First-principles data

4H-silicon carbide, cobalt substitutional on carbon (Co_C), polytype 4H, site C(k), defect charge -1, Co off-site after relaxation, similar to interstitial + adjacent vacancy, free-carrier scattering excluded, 1E20 defects/cm3
functional: r2SCAN + T-matrix and Boltzmann transport
remark: this method missed its lab check on dopants that give free carriers
mean phonon-defect scattering rate at 2 THz (mass perturbation only): 0.22 ns⁻¹
mean phonon-defect scattering rate at 3 THz (mass perturbation only): 1.3 ns⁻¹
mean phonon-defect scattering rate at 4 THz (mass perturbation only): 5.6 ns⁻¹
mean phonon-defect scattering rate at 6 THz (mass perturbation only): 77 ns⁻¹
mean phonon-defect scattering rate at 8 THz (mass perturbation only): 130 ns⁻¹
mean phonon-defect scattering rate at 12 THz (mass perturbation only): 53 ns⁻¹

wurtzite AlN (P63mc), Ni on Al's site, neutral, 3 unpaired electrons, 1e20 defects/cm³
functional: PBEsol (partly with r2SCAN force constants) + T-matrix and Boltzmann transport
remark: the same calculation in r2SCAN missed its lab check; leaves out scattering by the defect's spin or reorientation
mean phonon-defect scattering rate at 2 THz (mass perturbation only): 0.21 ns⁻¹
mean phonon-defect scattering rate at 3 THz (mass perturbation only): 1.3 ns⁻¹
mean phonon-defect scattering rate at 4 THz (mass perturbation only): 6.0 ns⁻¹
mean phonon-defect scattering rate at 6 THz (mass perturbation only): 86 ns⁻¹
mean phonon-defect scattering rate at 8 THz (mass perturbation only): 50 ns⁻¹
mean phonon-defect scattering rate at 12 THz (mass perturbation only): 40 ns⁻¹

C (carbon) (Fd-3m), tin on a lattice site (Sn_C), charge state 0, 1×10²⁰ defects per cm³
functional: HSE06 (partly with r2SCAN force constants) + T-matrix and Boltzmann transport
remark: the same calculation in r2SCAN missed its lab check; from a small supercell, whose images affect the defect strongly
mean phonon-defect scattering rate at 4 THz (mass perturbation only): 5.7 ns⁻¹
mean phonon-defect scattering rate at 6 THz (mass perturbation only): 96 ns⁻¹
mean phonon-defect scattering rate at 8 THz (mass perturbation only): 950 ns⁻¹
mean phonon-defect scattering rate at 12 THz (mass perturbation only): 110 ns⁻¹
mean phonon-defect scattering rate at 16 THz (mass perturbation only): 62 ns⁻¹
mean phonon-defect scattering rate at 24 THz (mass perturbation only): 75 ns⁻¹

GaP (gallium(III) phosphide), molybdenum substitutional on gallium (Mo_Ga), q = -1, defect density 1×10²⁰ cm⁻³, without phonon-carrier scattering
functional: r2SCAN + T-matrix and Boltzmann transport
remark: this method missed its lab check on dopants that give free carriers
mean phonon-defect scattering rate at 0.5 THz (mass perturbation only): 0.0013 ns⁻¹
mean phonon-defect scattering rate at 1 THz (mass perturbation only): 0.025 ns⁻¹
mean phonon-defect scattering rate at 1.5 THz (mass perturbation only): 0.18 ns⁻¹
mean phonon-defect scattering rate at 2 THz (mass perturbation only): 1.0 ns⁻¹
mean phonon-defect scattering rate at 3 THz (mass perturbation only): 14 ns⁻¹

Ge (germanium), rhodium on a lattice site (Rh_Ge), q = -1, defect density 1×10²⁰ cm⁻³, without phonon-carrier scattering
functional: PBEsol (partly with r2SCAN force constants) + T-matrix and Boltzmann transport
remark: the same calculation in r2SCAN missed its lab check on dopants that give free carriers; rough, as its electronic state depends on the k-points; the host's gap nearly or wholly closes in this functional; the force constants are rough; sensitive to a small gap between the defect's levels
mean phonon-defect scattering rate at 0.5 THz (mass perturbation only): 0.0025 ns⁻¹
mean phonon-defect scattering rate at 1 THz (mass perturbation only): 0.051 ns⁻¹
mean phonon-defect scattering rate at 1.5 THz (mass perturbation only): 0.59 ns⁻¹
mean phonon-defect scattering rate at 2 THz (mass perturbation only): 4.8 ns⁻¹
mean phonon-defect scattering rate at 3 THz (mass perturbation only): 4.0 ns⁻¹
mean phonon-defect scattering rate at 4 THz (mass perturbation only): 1.3 ns⁻¹

ZnInGaO4 (R3m), V on In's site, ordered model, charge +2, no free-carrier scattering, 1e20 defects/cm³
functional: r2SCAN + T-matrix and Boltzmann transport
remark: this method missed its lab check on dopants that give free carriers; the change in the bonds probably reaches beyond the atoms calculated; the real, disordered material conducts heat much less well
mean phonon-defect scattering rate at 0.5 THz (mass perturbation only): 0.0047 ns⁻¹
mean phonon-defect scattering rate at 1 THz (mass perturbation only): 0.069 ns⁻¹
mean phonon-defect scattering rate at 1.5 THz (mass perturbation only): 0.36 ns⁻¹
mean phonon-defect scattering rate at 2 THz (mass perturbation only): 0.86 ns⁻¹
mean phonon-defect scattering rate at 3 THz (mass perturbation only): 11 ns⁻¹
mean phonon-defect scattering rate at 4 THz (mass perturbation only): 16 ns⁻¹

monoclinic HfO2 (P21/c), Zr on Hf's site, neutral, 1e20 defects/cm³
functional: PBEsol (partly with r2SCAN force constants) + T-matrix and Boltzmann transport
remark: the same calculation in r2SCAN missed its lab check; the host's anharmonic force constants fit less well than usual
mean phonon-defect scattering rate at 1.5 THz (mass perturbation only): 0.29 ns⁻¹
mean phonon-defect scattering rate at 2 THz (mass perturbation only): 0.96 ns⁻¹
mean phonon-defect scattering rate at 3 THz (mass perturbation only): 6.2 ns⁻¹
mean phonon-defect scattering rate at 4 THz (mass perturbation only): 25 ns⁻¹
mean phonon-defect scattering rate at 6 THz (mass perturbation only): 40 ns⁻¹
mean phonon-defect scattering rate at 8 THz (mass perturbation only): 45 ns⁻¹

GaN (gallium(III) nitride), boron substitutional on nitrogen (B_N), 1×10²⁰ cm⁻³ defects in the +4 charge state, B displaced on relaxation into an interstitial–vacancy-like pair, without phonon–carrier scattering
functional: HSE06 (partly with r2SCAN force constants) + T-matrix and Boltzmann transport
remark: the same calculation in r2SCAN missed its lab check on dopants that give free carriers; from a small supercell, whose images affect the defect strongly; the force constants are rough
mean phonon-defect scattering rate at 1 THz (mass perturbation only): 8.8e-05 ns⁻¹
mean phonon-defect scattering rate at 1.5 THz (mass perturbation only): 0.00043 ns⁻¹
mean phonon-defect scattering rate at 2 THz (mass perturbation only): 0.0013 ns⁻¹
mean phonon-defect scattering rate at 3 THz (mass perturbation only): 0.0064 ns⁻¹
mean phonon-defect scattering rate at 4 THz (mass perturbation only): 0.023 ns⁻¹
mean phonon-defect scattering rate at 6 THz (mass perturbation only): 0.042 ns⁻¹